When Li2VP2O8 (Cc) is calculated with PBE+U, the unit cell dimension a is 8.926 Å, the unit-cell parameter b is 4.819 Å, the c is 15.64 Å and the lattice parameter β (conventional cell) is 98.70 deg.

When monoclinic ordered Sn0.5Si0.5O2 (P2, #3) (-0.75% [010] uniaxial strain) is calculated with DFT-PBEsol, the CBM effective mass is 0.48 mₑ.

When CuAu-ordered GaP0.5As0.5 (fixed Al2PAs cell) is calculated with GFN1-xTB (tight binding), the second-order elastic constant C44 is 49.50 GPa, the ν (Hill average) is 0.320, the isotropic aggregate VP is 5.475 km/s, the polycrystalline transverse sound velocity is 2.815 km/s and the Debye temperature from elastic constants is 337.8 K.

When wurtzite AlN (P63mc, #186) is calculated with HSEsol, the computed smallest direct gap is 5.316 eV. Measurements on AlN (P63mc) find a band gap of 6.2 eV (adamantine, 300 K).

When hexagonal ordered Cd0.5Zn0.5Se (P63mc, #186) is calculated with DFT-r2SCAN, the V/N is 25.6 Å^3/atom.

When monoclinic Si6C5Ge (Cm, #8) (-4.5% (010) biaxial strain) is calculated with WC, the density of states within about 0.4 eV of the Fermi energy is 0.052 states/eV per atom.

We ran SevenNet-0 (machine-learned potential) on rhombohedral ordered Cd0.5Mg0.5S (R3m, #160) (+1.5% biaxial strain parallel to (0001), zero out-of-plane strain) and found that its strain energy is 4.169 meV/atom and its average in-plane normal stress (+ tensile, − compressive) is 1.751 GPa.

We ran DFT (LDA) on orthorhombic LuTaO4 (Pnc2, #30) (fixed ScTaO4 cell) and found that its computed smallest direct gap is 3.519 eV.

We ran LAK on trigonal W3TiSe5Te3 (P3m1, #156) (remark: doubtful: it includes the strain energy of another functional's geometry) and found that its heat of formation is -0.39 eV/atom.

When a two-dimensional structure of SnS2 is calculated with DFT (LDA), the average in-plane Young's modulus of the sheet is 77.01 N/m.

We ran rev-vdW-DF2 on trigonal AlBN2 (P-3m1, #164) and found that its unit cell dimension a is 2.875 Å, its c is 13.85 Å, its mass per unit volume is 2.205 g/cm^3 and its average nearest-neighbor distance is 1.660 Å.

We ran DFT-PBE on monoclinic LuScSi2O7 (C2, #5) and found that its CBM effective mass is 2.42 mₑ.

When GaAl6Sb7 (R3m) is calculated with DFT-r2SCAN (remark: doubtful: it includes the strain energy of another functional's geometry), the heat of formation is -0.25 eV/atom.

We ran GW (G0W0 from PBE) on MgTiO3 (P4mm) (at 5 GPa) and found that its computed smallest direct gap is 5.014 eV. Experimentally, MgTiO3 (geikielite, R-3) at ambient pressure has a band gap of 3.7 eV.

When tetragonal Ba2BiSbO6 (P4/mmm, #123) ([001]–[110] shear strain: +3.6%) is calculated with DFT-PBE, the computed bandgap energy is 0.00 eV.

We ran DFT-r2SCAN on monoclinic KCo2SnF9 (C2/c, #15) and found that its largest local magnetic moment (spin contribution) is 3.190 μB.